Calculations on Y₂Cu₂In (space group Immm) with DFT (PBEsol) yield a calculated E_g of 0.00 eV.